Calculated properties

According to r2SCAN+D3(BJ), a 2D form of AgP2BiSe6 (R-3, #148) (2-layer-thick film) has a directionally averaged hole effective mass (harmonic mean) of 1.136 m₀. At the r2SCAN-L level, In2Ga4Te3SSe2 (Cm, #8) shows a directionally averaged hole effective mass (harmonic mean) of 0.833 m₀. At the r2SCAN level, Be8Se5O3 (Cm) shows a directionally averaged hole effective mass (harmonic mean) of 0.532 m₀ and a median ħω of optical transitions of 7.674 eV. According to TM, MgPb2SnSe4 (C2/m, #12) has a directionally averaged hole effective mass (harmonic mean) of 0.219 m₀. According to PBEsol, Rb2MgCl2I2 (I4/mmm) has a directionally averaged hole effective mass (harmonic mean) of 1.004 m₀, a G_Hill of 8.10 GPa, a modulus of elasticity (Hill average) of 21.05 GPa, an elastic stiffness coefficient c11 of 36.79 GPa and an elastic stiffness coefficient c12 of 15.64 GPa. At the r2SCAN level, NaCu2CaYS4 (P-42m, #111) shows a directionally averaged hole effective mass (harmonic mean) of 1.608 m₀. At the rev-vdW-DF2 level, Na2HfI6 (R-3, #148) shows a directionally averaged hole effective mass (harmonic mean) of 0.597 m₀. According to r2SCAN, CaPb2SnS4 (P2/m, #10) has a directionally averaged hole effective mass (harmonic mean) of 0.090 m₀, a G_Hill of 33.17 GPa, a modulus of elasticity (Hill average) of 83.73 GPa, a νH of 0.262, a longitudinal acoustic velocity (polycrystalline average) of 4.234 km/s and a transverse sound velocity vt of the polycrystalline aggregate of 2.405 km/s.